DFT results

| crystal | space group | theory | rigidity modulus [GPa] | Young's modulus E [GPa] |
|---|---|---|---|---|
| Bi6TeO12 | P-1 | DFT (r2SCAN) | 26 | 65 |